Within DFT (PBEsol), Ti10Ge5Si (space group Amm2) (+3% equibiaxial strain in (100), other strain components zero) is found to have a density of states within about 0.4 eV of the Fermi level of 0.751 states/eV per atom, an energy relative to the unstrained cell of 31.33 meV/atom and a mean in-plane stress, positive in tension of 10.19 GPa. Within MS2, Hf3TaSi8 (space group C222) is found to have a density of states within about 0.4 eV of the Fermi level of 0.234 states/eV per atom.